With RPBE//rev-vdW-DF2, we obtain for the reaction 1/2 [CoCl2]2(g) + 3 SiH4(g) → CoSi2(s) + SiCl2(g) + 6 H2(g) (remark: this method missed its lab check, putting depositions too far uphill) a reaction energy from total electronic energies of -1.74 eV, a free energy of reaction, ΔG_r, at 200 °C and a partial pressure of 1 bar for each gas of -3.61 eV, a free energy of reaction, ΔG_r, at 300 °C and a partial pressure of 1 bar for each gas of -3.96 eV and a free energy of reaction, ΔG_r, at 400 °C and a partial pressure of 1 bar for each gas of -4.32 eV.

With r²SCAN+rVV10//rev-vdW-DF2, we obtain for the reaction Rh(C2H4)2Cp(g) + 9 HCOOH(g) → Rh(s) + 18 CO(g) + 31/2 H2(g) (remark: this method missed its lab check, putting depositions too far uphill) a reaction energy from total electronic energies of 23.47 eV, a free energy of reaction, ΔG_r, at 200 °C and a partial pressure of 1 bar for each gas of 4.14 eV, a free energy of reaction, ΔG_r, at 300 °C and a partial pressure of 1 bar for each gas of 0.92 eV and a free energy of reaction, ΔG_r, at 400 °C and a partial pressure of 1 bar for each gas of -2.31 eV.

With r²SCAN+rVV10//rev-vdW-DF2, we obtain for the reaction Ru(C2H5)Cp(CO)2(g) + 2/5 chd(g) → Ru(s) + 14/15 C6H6(g) + 19/10 C2H4(g) + 2 CO(g) (chd: 1,3-cyclohexadiene) (remark: this method missed its lab check, putting depositions too far uphill) a reaction energy from total electronic energies of 2.40 eV, a free energy of reaction, ΔG_r, at 200 °C and a partial pressure of 1 bar for each gas of -0.25 eV, a free energy of reaction, ΔG_r, at 300 °C and a partial pressure of 1 bar for each gas of -0.75 eV and a free energy of reaction, ΔG_r, at 400 °C and a partial pressure of 1 bar for each gas of -1.25 eV.

Calculations on the overall reaction MoO₂Br₂(g) + 3 H₂(g) → Mo(s) + 2 HBr(g) + 2 H₂O(g) with r²SCAN+rVV10//rev-vdW-DF2 (remark: this method missed its lab check, putting depositions too far uphill) yield a reaction energy from total electronic energies of 0.46 eV, a free energy of reaction, ΔG_r, at 200 °C and a partial pressure of 1 bar for each gas of 0.65 eV, a free energy of reaction, ΔG_r, at 300 °C and a partial pressure of 1 bar for each gas of 0.61 eV and a free energy of reaction, ΔG_r, at 400 °C and a partial pressure of 1 bar for each gas of 0.59 eV.

Calculations on the reaction 3 MoH2Cp2(g) + 4/3 SiH3Cl(g) → Mo3Si(s) + 1/3 SiCl4(g) + 6 CpH(g) + 2 H2(g) with r²SCAN+rVV10//rev-vdW-DF2 (remark: this method missed its lab check, putting depositions too far uphill) yield a reaction energy from total electronic energies of -0.55 eV, a free energy of reaction, ΔG_r, at 200 °C and a partial pressure of 1 bar for each gas of -3.37 eV, a free energy of reaction, ΔG_r, at 300 °C and a partial pressure of 1 bar for each gas of -3.98 eV and a free energy of reaction, ΔG_r, at 400 °C and a partial pressure of 1 bar for each gas of -4.58 eV.

With optB88-vdW//rev-vdW-DF2, we obtain for the reaction MoCl4(g) + 4 SiH3N(CH3)2(g) → MoSi2(s) + 4 HN(CH3)2(g) + 2 SiCl2(g) + 4 H2(g) (remark: this method missed its lab check, putting depositions too far uphill) a reaction energy from total electronic energies of 0.13 eV, a free energy of reaction, ΔG_r, at 200 °C and a partial pressure of 1 bar for each gas of -2.62 eV, a free energy of reaction, ΔG_r, at 300 °C and a partial pressure of 1 bar for each gas of -3.19 eV and a free energy of reaction, ΔG_r, at 400 °C and a partial pressure of 1 bar for each gas of -3.76 eV.

Calculations on the reaction Ti(CH3CH(CH3)O)4(g) + 3/2 [Al(N(CH3)2)3]2(g) → Al3Ti(s) + 4 CH3C(CH3)O(g) + 9 CH3NCH2(g) + 13/2 H2(g) with optB88-vdW//rev-vdW-DF2 (remark: this method missed its lab check, putting depositions too far uphill) yield a reaction energy from total electronic energies of 22.43 eV, a free energy of reaction, ΔG_r, at 200 °C and a partial pressure of 1 bar for each gas of 7.35 eV, a free energy of reaction, ΔG_r, at 300 °C and a partial pressure of 1 bar for each gas of 4.71 eV and a free energy of reaction, ΔG_r, at 400 °C and a partial pressure of 1 bar for each gas of 2.06 eV.

With r²SCAN+rVV10//rev-vdW-DF2, we obtain for the reaction 1/3 Al(C2H5)3(g) + IrCl(CO)3(g) → Ir(s) + 1/3 AlCl3(g) + 1/2 C2H4(g) + 1/2 C2H6(g) + 3 CO(g) (remark: this method missed its lab check, putting depositions too far uphill) a reaction energy from total electronic energies of 1.06 eV, a free energy of reaction, ΔG_r, at 200 °C and a partial pressure of 1 bar for each gas of -1.01 eV, a free energy of reaction, ΔG_r, at 300 °C and a partial pressure of 1 bar for each gas of -1.41 eV and a free energy of reaction, ΔG_r, at 400 °C and a partial pressure of 1 bar for each gas of -1.80 eV.

With rev-vdW-DF2, we obtain for the reaction W((CH3)3CN)2(N(CH3)2)2(g) + 2 SiH4(g) → WSi2(s) + 2 CH3C(CH2)CH3(g) + 2 CH3NCH2(g) + 3 H2(g) + 2 NH3(g) (remark: this method missed its lab check, putting depositions too far uphill) a reaction energy from total electronic energies of 1.34 eV, a free energy of reaction, ΔG_r, at 200 °C and a partial pressure of 1 bar for each gas of -2.99 eV, a free energy of reaction, ΔG_r, at 300 °C and a partial pressure of 1 bar for each gas of -3.83 eV and a free energy of reaction, ΔG_r, at 400 °C and a partial pressure of 1 bar for each gas of -4.68 eV.

With optB88-vdW//rev-vdW-DF2, we obtain for the reaction Ni(CH2CHCH2)Cp(g) + 2/3 Si3H8(g) → NiSi2(s) + 4 C2H2(g) + 11/3 H2(g) (remark: this method missed its lab check, putting depositions too far uphill) a reaction energy from total electronic energies of 6.67 eV, a free energy of reaction, ΔG_r, at 200 °C and a partial pressure of 1 bar for each gas of 2.21 eV, a free energy of reaction, ΔG_r, at 300 °C and a partial pressure of 1 bar for each gas of 1.41 eV and a free energy of reaction, ΔG_r, at 400 °C and a partial pressure of 1 bar for each gas of 0.59 eV.

Calculations on the reaction Cu(hfac)(vtms)(g) + 3 AlH3(N(CH3)3)(g) → CuAl2(s) + AlH2(hfac)(g) + vtms(g) + 3 N(CH3)3(g) + 7/2 H2(g) (hfac: hexafluoroacetylacetonate, vtms: vinyltrimethylsilane, SiC5H12) with rev-vdW-DF2 (remark: this method missed its lab check, putting depositions too far uphill) yield a reaction energy from total electronic energies of -1.43 eV, a free energy of reaction, ΔG_r, at 200 °C and a partial pressure of 1 bar for each gas of -4.45 eV, a free energy of reaction, ΔG_r, at 300 °C and a partial pressure of 1 bar for each gas of -5.03 eV and a free energy of reaction, ΔG_r, at 400 °C and a partial pressure of 1 bar for each gas of -5.61 eV.

Calculations on the reaction 6 Al(CH3)3(g) + 1/2 [ScBr3]2(g) → Al3Sc(s) + 3 AlBr(g) + 18 CH3(g) with RPBE//rev-vdW-DF2 (remark: this method missed its lab check, putting depositions too far uphill) yield a reaction energy from total electronic energies of 34.43 eV, a free energy of reaction, ΔG_r, at 200 °C and a partial pressure of 1 bar for each gas of 23.60 eV, a free energy of reaction, ΔG_r, at 300 °C and a partial pressure of 1 bar for each gas of 21.68 eV and a free energy of reaction, ΔG_r, at 400 °C and a partial pressure of 1 bar for each gas of 19.79 eV.

Calculations on the reaction Ir(C2H4)2Cp(g) + 3/2 Al(CH3)2Cl(g) → IrAl(s) + 1/2 AlCl3(g) + CpH(g) + 2 C2H4(g) + 3/2 C2H2(g) + 5/2 H2(g) with RPBE//rev-vdW-DF2 (remark: this method missed its lab check, putting depositions too far uphill) yield a reaction energy from total electronic energies of 2.81 eV, a free energy of reaction, ΔG_r, at 200 °C and a partial pressure of 1 bar for each gas of -0.79 eV, a free energy of reaction, ΔG_r, at 300 °C and a partial pressure of 1 bar for each gas of -1.41 eV and a free energy of reaction, ΔG_r, at 400 °C and a partial pressure of 1 bar for each gas of -2.03 eV.

With r²SCAN+rVV10//rev-vdW-DF2, we obtain for the reaction Ti(N(CH3)2)3Cp(g) + 2 SiH4(g) → TiSi2(s) + 3 CH3NCH2(g) + 5/2 C2H4(g) + 3 H2(g) (remark: this method missed its lab check, putting depositions too far uphill) a reaction energy from total electronic energies of 4.31 eV, a free energy of reaction, ΔG_r, at 200 °C and a partial pressure of 1 bar for each gas of 0.16 eV, a free energy of reaction, ΔG_r, at 300 °C and a partial pressure of 1 bar for each gas of -0.64 eV and a free energy of reaction, ΔG_r, at 400 °C and a partial pressure of 1 bar for each gas of -1.44 eV.

With r²SCAN+rVV10//rev-vdW-DF2, we obtain for the reaction 2 RuCp2(g) + 3 SiH3N(CH3)2(g) → Ru2Si3(s) + 3 CH3NCH2(g) + 10 C2H2(g) + 6 H2(g) (remark: this method missed its lab check, putting depositions too far uphill) a reaction energy from total electronic energies of 23.60 eV, a free energy of reaction, ΔG_r, at 200 °C and a partial pressure of 1 bar for each gas of 11.88 eV, a free energy of reaction, ΔG_r, at 300 °C and a partial pressure of 1 bar for each gas of 9.76 eV and a free energy of reaction, ΔG_r, at 400 °C and a partial pressure of 1 bar for each gas of 7.62 eV.